Calculated properties

r²SCAN gives Ca4Si2SeS7 (Pm) a hole eff. mass (directional harmonic avg.) of 1.045 m_0, a highest zone-center phonon frequency of the computed cell of 544.6 cm^-1 and a mixing energy relative to Ca2SiS4 and Ca2SiSe4 in the Ama2 structure of 12.98 meV per atom.

r²SCAN+D4 gives Be2CuInS4 (I-42m) a hole eff. mass (directional harmonic avg.) of 0.596 m_0.

GGA-PBEsol predicts that scandium tantalate (I4_1md) has a hole eff. mass (directional harmonic avg.) of 2.204 m_0, a Voigt–Reuss–Hill shear modulus of 94.71 GPa, a Hill-averaged Young's modulus of 246.7 GPa, a single-crystal elastic constant C11 of 433.2 GPa and a single-crystal elastic constant C12 of 22.48 GPa.

r²SCAN predicts that MgTl2Se4 (P-42m) has a hole eff. mass (directional harmonic avg.) of 0.253 m_0.

LDA predicts that In2AlGaSSe3 (Cm) has a hole eff. mass (directional harmonic avg.) of 0.235 m_0, a Voigt–Reuss–Hill shear modulus of 17.63 GPa, a Hill-averaged Young's modulus of 44.43 GPa, a highest zone-center phonon frequency of the computed cell of 380.4 cm^-1 and a Poisson's ratio from the Hill-averaged bulk and shear moduli of 0.260.

GGA-PBEsol predicts that BaSrInAsO6 (F-43m) (remark: doubtful) has a hole eff. mass (directional harmonic avg.) of 1.064 m_0.

rev-vdW-DF2 predicts that LuWN3 (Pm) has a hole eff. mass (directional harmonic avg.) of 0.458 m_0.

BLYP gives SrCu2Te2 (I4/mmm) a hole eff. mass (directional harmonic avg.) of 0.556 m_0.

r²SCAN gives MgHgCd2Te4 (Cm) a hole eff. mass (directional harmonic avg.) of 0.228 m_0 and a highest zone-center phonon frequency of the computed cell of 248.9 cm^-1.

PBEsol+D3(BJ) predicts that RbKMg2As2 (P4mm) has a hole eff. mass (directional harmonic avg.) of 0.581 m_0.

r²SCAN predicts that Ga4Al2BAs7 (R3m) (remark: doubtful: the gap is so narrow that the bands may be inverted) has a hole eff. mass (directional harmonic avg.) of 0.145 m_0.

GGA-PBEsol predicts that Tl5Br3I2 (C2/m) (remark: doubtful) has a hole eff. mass (directional harmonic avg.) of 0.404 m_0.

GGA-PBEsol predicts that Lu3AgO6 (P-1) (remark: doubtful) has a hole eff. mass (directional harmonic avg.) of 1.370 m_0.

rVV10 gives Ga5Al3TeSe7 (P3m1) (remark: doubtful: the gap is so narrow that the bands may be inverted) a hole eff. mass (directional harmonic avg.) of 0.262 m_0.

vdW-DF2 gives CaAuO2 (C2/m) a hole eff. mass (directional harmonic avg.) of 0.469 m_0.

TASK gives GaBr2I (C2/m) a hole eff. mass (directional harmonic avg.) of 2.514 m_0.

r²SCAN+D3(BJ) predicts that Hg2Zn3S3Se2 (R3m) has a hole eff. mass (directional harmonic avg.) of 0.255 m_0.

LDA gives Cs2BaCl2Br2 (I4/mmm) (remark: doubtful) a hole eff. mass (directional harmonic avg.) of 3.176 m_0.

r²SCAN gives In3Al2P4Sb (Imm2) (remark: doubtful) a hole eff. mass (directional harmonic avg.) of 0.376 m_0.

LDA predicts that KBiF4 (P4/mmm) (remark: doubtful) has a hole eff. mass (directional harmonic avg.) of 2.401 m_0.

GGA-PBEsol predicts that Al4GaPAs4 (R3m) has a hole eff. mass (directional harmonic avg.) of 0.206 m_0.

LMBJ gives Y2B2O4SeS (Cm) (remark: doubtful) a hole eff. mass (directional harmonic avg.) of 1.127 m_0.

r²SCAN-L gives Zn5STe4 (R3m) a hole eff. mass (directional harmonic avg.) of 0.260 m_0.

LDA predicts that K3F2Br (Immm) (remark: doubtful) has a hole eff. mass (directional harmonic avg.) of 1.416 m_0.